Computed values

r²SCAN, from the optical spectrum gives Y2NiGe6 [Amm2] a plasma energy of the free electrons of 4.09 eV.
an optimally tuned hybrid (PBE-based, with a spin-orbit correction) predicts that AgMgGaSe3 [C222] has a calculated excess of the least direct gap over the band gap, by the optimally tuned hybrid of 0.00 eV.
Slack's formula on r²SCAN+U's elastic constants gives CrSbO4 [Cmmm] a lattice thermal conductivity at 300 K by Slack's formula of 29.2 W/(m K).
r²SCAN+rVV10 predicts that Sr2SnO4 [Cmce] has an energy of formation of -2.72 eV/atom.
r²SCAN gives Cs2AuHg [Amm2] a net moment of 0.00 μB/atom.
r²SCAN+U gives MoF3 [R-3c] a shear modulus of 20 GPa and a Young's modulus of 48 GPa.
anisotropic Eliashberg theory in r²SCAN gives D011 NiAl3 a superconducting temperature by anisotropic Eliashberg theory in r2SCAN, with any correction for spin-orbit coupling of 0.0 K.
r²SCAN gives Li2Cd5 [C2/c] a calculated band gap of 0.00 eV.